With DFT (PBEsol), we obtain for NbCuAl in I4mm a Debye temperature from elastic constants of 453.8 K.

With PBEsol0, we obtain for Cu2ZnGeTe4 in I-4 (remark: doubtful) a calculated maximum gap around the Fermi energy of 1.279 eV.